low-density a-InGaZnO4 (ρ = 5.53 g/cm³), In atom (bonded to 5 O; 3.83 Å from the defect) at an O vacancy holding two H (charge 0; as two H on metals; the missing O was bonded to 1 Ga and 2 Zn; nearest metals Zn at 1.7 Å, Ga at 2.2 Å, Zn at 2.6 Å, Zn at 3.3 Å and Ga at 3.7 Å); DFT (r2SCAN) (remark: such values missed their lab check, which had only other elements; a learned potential made the glass; includes a lasting rearrangement of the glass); quadrupole coupling C_Q of ¹¹⁵In: 179 MHz; field-gradient asymmetry η: 0.79
amorphous phase of In-Ga-Zn-O with 4:2:3 cation stoichiometry, In atom (bonded to 4 O; to 5 O without the defect; 2.32 Å from the defect) at an O vacancy (charge 0; the missing O was bonded to 1 In, 1 Ga and 1 Zn; nearest metals Ga at 1.6 Å, Zn at 1.7 Å, In at 2.3 Å, In at 3.0 Å and Zn at 3.1 Å); DFT (r2SCAN) (remark: such values missed their lab check, which had only other elements; a learned potential made the glass); quadrupole coupling C_Q of ¹¹⁵In: 211 MHz; field-gradient asymmetry η: 0.50
amorphous indium-zinc oxide (2:1 In:Zn), In atom (bonded to 5 O; 3.56 Å from the defect) at an O vacancy holding one H (charge +1; as H on metal; the missing O was bonded to 4 In; nearest metals In at 2.1 Å, In at 2.2 Å, In at 2.6 Å, In at 3.0 Å and In at 3.5 Å); DFT (r2SCAN) (remark: such values missed their lab check, which had only other elements; a learned potential made the glass); quadrupole coupling C_Q of ¹¹⁵In: 333 MHz; field-gradient asymmetry η: 0.76
amorphous phase of In-Ga-Zn-O with 2:1:1 cation stoichiometry, In atom (bonded to 6 O; 3.82 Å from the defect) at an O vacancy holding one H (charge +1; as H on metal; the missing O was bonded to 3 In and 1 Ga; nearest metals In at 2.0 Å, Ga at 2.0 Å, In at 2.7 Å, In at 3.3 Å and Ga at 3.6 Å); DFT (r2SCAN) (remark: such values missed their lab check, which had only other elements; a learned potential made the glass); quadrupole coupling C_Q of ¹¹⁵In: -199 MHz; field-gradient asymmetry η: 0.81
amorphous indium-gallium oxide (1:1 In:Ga), In atom (bonded to 6 O at 2.10 to 2.32 Å), pristine structure from quench run 2; HSE06 on r2SCAN geometries (remark: such values missed their lab check, which had only other elements; a learned potential made the glass); quadrupole coupling C_Q of ¹¹⁵In: 185 MHz
amorphous phase of In-Ga-Zn-O with 1:3:2 cation stoichiometry, In atom (bonded to 4 O and 1 H; to 5 O without the defect; 2.22 Å from the defect) at an O vacancy holding one H (charge +1; as H on metal; the missing O was bonded to 2 In and 1 Ga; nearest metals Ga at 1.8 Å, In at 2.1 Å, In at 2.2 Å, Ga at 3.1 Å and Ga at 3.2 Å); HSE06 on r2SCAN geometries (remark: such values missed their lab check, which had only other elements; a learned potential made the glass); quadrupole coupling C_Q of ¹¹⁵In: 384 MHz
amorphous In-Ga-Zn oxide (In:Ga:Zn = 10:1:1), In atom (bonded to 5 O; 3.11 Å from the defect) at interstitial H (charge -1; as H on metal; nearest metals In at 1.9 Å, In at 2.0 Å, Ga at 2.8 Å, Ga at 3.0 Å and In at 3.1 Å); LAK on r2SCAN geometries (remark: such values missed their lab check, which had only other elements; a learned potential made the glass; usually not the lowest form at this charge); quadrupole coupling C_Q of ¹¹⁵In: 141 MHz
amorphous phase of In-Ga-Zn-O with 4:1:1 cation stoichiometry, In atom (bonded to 5 O at 2.06 to 2.25 Å), pristine structure from quench run 2; r2SCAN with semicore states (remark: such values missed their lab check, which had only other elements; a learned potential made the glass); quadrupole coupling C_Q of ¹¹⁵In: -78 MHz
amorphous phase of In-Ga-Zn-O with 5:1:3 cation stoichiometry, In atom (bonded to 6 O; to 5 O without the defect; 2.71 Å from the defect) at an O vacancy holding two H (charge +2; as one H on metal and a hydroxyl; the missing O was bonded to 3 In and 1 Zn; nearest metals In at 2.0 Å, In at 2.5 Å, In at 2.6 Å, Zn at 2.6 Å and In at 3.6 Å); DFT (r2SCAN) (remark: such values missed their lab check, which had only other elements; a learned potential made the glass); quadrupole coupling C_Q of ¹¹⁵In: 79 MHz; field-gradient asymmetry η: 0.48
amorphous In2O3, In atom (bonded to 6 O; to 5 O without the defect; 2.65 Å from the defect) at interstitial H (charge -1; as a hydroxyl; nearest metals In at 2.6 Å, In at 2.6 Å, In at 2.8 Å, In at 2.9 Å and In at 3.0 Å); DFT (r2SCAN) (remark: such values missed their lab check, which had only other elements; a learned potential made the glass; it may ionize in a larger cell; metals trap two of the electrons, and in HSE06 such forms are almost never as stable as charge +1; includes a lasting rearrangement of the glass); quadrupole coupling C_Q of ¹¹⁵In: -293 MHz; field-gradient asymmetry η: 0.54
amorphous indium-zinc oxide (5:1 In:Zn), In atom (bonded to 5 O at 1.99 to 2.28 Å), pristine structure from quench run 1; LAK on r2SCAN geometries (remark: such values missed their lab check, which had only other elements; a learned potential made the glass; the sign means little, as η is near 1); quadrupole coupling C_Q of ¹¹⁵In: 286 MHz
amorphous indium-gallium oxide (3:1 In:Ga), In atom (bonded to 6 O; to 5 O without the defect; 3.70 Å from the defect) at an O vacancy holding one H (charge +1; as H on metal; the missing O was bonded to 3 In and 1 Ga; nearest metals In at 2.1 Å, In at 2.4 Å, In at 2.5 Å, Ga at 3.2 Å and Ga at 3.4 Å); LAK on r2SCAN geometries (remark: such values missed their lab check, which had only other elements; a learned potential made the glass; includes a lasting rearrangement of the glass); quadrupole coupling C_Q of ¹¹⁵In: 235 MHz